Ti5V3Al2N6 (P3m1) was studied in HSE, where its D(E) averaged from about 0.4 eV below to about 0.4 eV above EF equals 0.337 states/eV per atom.

Within rMS-RPBEl, cubic ordered Ba0.5Sr0.5Cd2 (F-43m) is found to have a D(E) averaged from about 0.4 eV below to about 0.4 eV above EF of 0.672 states/eV per atom.

Cd substituting for Ag in Ca2Ag2Al3 (C2/m) (1 in 12) was studied in MS1, where its D(E) averaged from about 0.4 eV below to about 0.4 eV above EF equals 0.448 states/eV per atom.

The Nb_Ta defect in triclinic Ta2Mo9 (P-1) (1 out of 6) was studied in HSE, where its D(E) averaged from about 0.4 eV below to about 0.4 eV above EF equals 0.389 states/eV per atom.